- AgGaAl5 (P4/mmm): DFT (r2SCAN) average volume per atom 17.5 Å3/atom
- Sr2RhPaO6 (Fm-3m): DFT (r2SCAN) average QTAIM charge of Sr 1.65 e, average QTAIM charge of Rh 1.42 e, average QTAIM charge of Pa 2.81 e, average QTAIM charge of O -1.26 e
- Mg2PdAu (P4/mmm): DFT (r2SCAN) average QTAIM charge of Mg 1.60 e, average QTAIM charge of Pd -1.63 e, average QTAIM charge of Au -1.57 e
- FrBe4As3 (P4/mmm): DFT (r2SCAN) mean atoms-in-molecules (AIM) basin volume for Fr 36.5 Å³, mean atoms-in-molecules (AIM) basin volume for Be 2.7 Å³, mean atoms-in-molecules (AIM) basin volume for As 35.6 Å³
- C4H3BrN2 (P21/c): r2SCAN+rVV10 number of electrons in occupied 4p states per Br atom 5.0, mean energy of the filled bromine 4p states measured from the valence band edge -2.25 eV
- Se2S (P21): r2SCAN+rVV10 linear pressure coefficient of Eg -137 meV/GPa, computed bandgap volume deformation potential αV 1.74 eV, computed volume deformation potential of the minimum direct band gap 1.74 eV, bulk modulus under hydrostatic loading 12.7 GPa
- V5Cr4Rh (P4/mmm): DFT (r2SCAN) (remark: metallic, and in good metals electrons carry most of the heat) K/G 2.11, longitudinal speed of sound 5.61 km/s, S-wave velocity VS 3.02 km/s, Debye-averaged speed of sound 3.37 km/s, T_Debye 429 K, minimum lattice thermal conductivity κ_min 1.2 W/m·K
- LuCo2CmO6 (Pmc21): r2SCAN+U average QTAIM charge of Lu 2.23 e, average QTAIM charge of Co 1.53 e, mean net atomic charge of curium from Bader analysis 2.12 e, average QTAIM charge of O -1.23 e